crystal, symmetry, system, method, remark, result
Ge3SSeTe, "Imm2, no. 44", -, HSE06, -, calculated bandgap energy 0.30 eV
VGd2AsO8, "Pmma, no. 51", "m/n superlattice, m = 2, n = 2", PBEsol+U, doubtful, mh* (harmonic average over directions) 1.621 m0